When a nickel-on-germanium substitution (NiGe) in eulytine-type Bi4Ge3O12 is calculated with r2SCAN with HSE06 band edges (remark: further charges may be stable), the emission bandwidth at 300 K for hole capture by a center of charge -2 is 0.60 eV.
We ran r2SCAN on the tetragonal Co8Zn (100) surface (space group I4/mmm) (top layer half a plane of Co2Zn, then 3 Co) and found that its γ_surf is 2.52 J m⁻².
When a cobalt-on-arsenic substitution (CoAs) in orthorhombic SbAsSe3 (space group Pnma) is calculated with r2SCAN+rVV10 with HSE06 band edges (remark: further charges may be stable), the trap level E_t − E_v (0/−1) is 0.63 eV and the trap depth E_c − E_t (0/−1) is 0.30 eV.
We ran HSE06 on the orthorhombic SrSc2Se4 (101) surface (space group Pnma) (top layer Se, then ScSe, from the bulk band edges) and found that its ionization potential (IP) is 5.94 eV.